DFT results

| formula | space group | system | functional | remark | result |
|---|---|---|---|---|---|
| solid LiF | Fm-3m | etch reaction LiF(s) + 2 NH3(g) → LiF(NH3)2(g) | ωB97M-V//r2SCAN+rVV10 | only r2SCAN+rVV10 has a lab check's verdict | overall reaction energy per atom removed 1.33 eV |
| Si–N bond cleavage by aqueous HF2⁻ in the silicon nitride cluster model SiF3-NHSiH3 | - | no further explicit waters, etchant at 1 mol/L, associative path | ωB97M-V/SMD//B3LYP-D4 | this method missed its lab check; no saddle was found, so a constrained structure stands in for it; with so few waters the separated reactants lie too high, so the etchant seems too reactive | electronic energy of the third transition state relative to the separated reactants (Si-N breaks) -115.6 kJ/mol |
| C interstitial at the asymmetric 64° (8 -9 1 12)/(3 2 -5 -18) grain boundary in hcp Ru | - | rank 78 among 106 sites, lowest MLIP energy first, solute density 0.8 nm⁻² | DFT-r2SCAN | not checked against measurements; it moved off that site as it relaxed | segregation energy from its most stable site in bulk Ru (negative if bound) -0.72 eV |
| cristobalite-like GeSe2 | I-42d | Hf_{Ge} defect, chemical potentials referenced to the elemental phases | r2SCAN+rVV10 with HSE06 band edges | not checked against measurements | formation energy with Fermi level in mid gap -2.22 eV; most stable charge with Fermi level in mid gap 0.00 e |
| amorphous Ta2O5 film surface with an areal OH density of 4.7/nm² | - | reaction O-H* + HfCl4 → O-HfCl3* + HCl at a full inhibitor layer of (dimethylamino)trimethylsilane (bound by SiMe3(NMe2) + H* → SiC3H9* + C2H7N; 3.9 per nm²), surface cell area 1.27 nm² | ωB97M-V//r2SCAN+rVV10 | not checked against measurements; one patch of a glass that a learned potential made; the slab has a lower form | reaction energy (from the separated reactants to the separated products) 1.00 eV |
| Cl-passivated Si(111) | - | reaction Si2H6(g) + Cl* → SiH3* + SiH3Cl(g) (exchange with a surface group; the two bonds swap partners) at a surface Si atom, cell area 1.15 nm² | r2SCAN+rVV10 | its k-points omit Γ, so the gap may be too wide | highest occupied level of the slab (before the step, relative to vacuum) -6.01 eV; lowest unoccupied level of the slab (before the step, relative to vacuum) -4.82 eV; highest occupied level of the slab (after the step, with any gaseous product gone, relative to vacuum) -5.84 eV; lowest unoccupied level of the slab (after the step, with any gaseous product gone, relative to vacuum) -4.64 eV |
| PH3 adsorbed on fluorinated rutile SnO2(110), with 4.7 terminal F and 4.7 bridging F per nm² | - | coverage 0.78 per nm², reacted: PH3F (with F from the surface, on F) | RPBE-D3//r2SCAN+rVV10 | not checked against measurements; electrons probably enter the slab's conduction band, so it's sensitive to the cell and method; depends on the slab's thickness; other products may be lower | reactive adsorption energy from the gas (negative if exothermic) -1.21 eV |
| gaseous IrHCl3 | - | name: trichlorohydridoiridium | ωB97M-V//ωB97X-D3(BJ) | - | change in the anion's energy on relaxing from the neutral's geometry -0.40 eV |
| gaseous CuHCl⁺ | - | singlet, rearranged, cation of: chlorohydridocopper | ωB97X-D3(BJ) | - | Cu-H distance 2.807 Å; Cu-Cl distance 2.251 Å; Cl-Cu-H angle 27 degrees |
| cubic Ta | Im-3m | - | PBEsol + non-self-consistent spin-orbit coupling on rescaled r2SCAN geometries | not checked against measurements | bulk ballistic conductance per area at 300 K (along [1-21]) 1.82 ×10¹⁵ S/m² |
| single Na atom on free-standing ML 1H-MoSe2 with one empty Se column | - | - | HSE06+rVV10 on r2SCAN+rVV10 geometries | the same calculation in r2SCAN+rVV10 missed its lab check | binding energy (at its deepest site, against the free atom, positive if bound) 2.34 eV; energy relative to the free atom (at the transition state for passing through) 1.53 eV; energy relative to an adatom on the pristine sheet (at its deepest site) -1.18 eV; energy relative to an adatom on the pristine sheet (at the transition state for passing through) 2.69 eV |
| Si0.5Ge0.5(001) channel strained to Si with HfO2/SiO2 as gate dielectric | - | Si atom (bonded to 4 Si at 2.36 to 2.37 Å; 6.0 Å into the Si0.5Ge0.5 from the Si0.5Ge0.5/SiO2 interface at the channel's lower face) in a stack | DFT-HSE06 | one small model of the interface; the alloy is an ordered stand-in | intrinsic-atomic-orbital (IAO) charge of Si (ground state) 0.00 e |
| cubic AlSb | - | Si_{Sb} defect | r2SCAN+rVV10 with HSE06 band edges | this method missed its lab check | highest stable charge 0.00 e; lowest stable charge -1 e |
| Sb-substituted SnO2 (P42/mnm, 3.12% of the Sn sublattice, dopant concentration 8.6×10²⁰ cm⁻³) | - | neutral dopants in a periodic supercell, undoped r2SCAN lattice parameters, without SOC | HSE06 on r2SCAN geometries | this method missed its lab check | calculated change in the band gap (undoped host with as many electrons in jellium) -0.086 eV; rise of the absorption edge (undoped host with as many electrons in jellium) 1.238 eV; optical effective mass (undoped host with as many electrons in jellium) 0.354 m_e; unscreened plasma energy (undoped host with as many electrons in jellium) 1.83 eV |
| the gas-phase reaction MoI4 → MoI3 + I | - | - | a collision-limit estimate on ωB97M(2)//PBE0-D3(BJ) with Lindemann falloff | not checked against measurements | log10 of an upper bound on the rate constant in s⁻¹ (300 °C, in 100 Pa of N2) -5.9 |
| wurtzite GaN with 4.17% Ca and 4.17% Zr on the cation sublattice | - | no applied stress, one SQS realization with cell contents Ga44Ca2Zr2N48, uniformly poled (one domain) | DFT-PBEsol | not checked against measurements | elastic constant C11 309 GPa; elastic constant C12 128 GPa; elastic constant C13 102 GPa; elastic constant C33 322 GPa; elastic constant C44 82 GPa |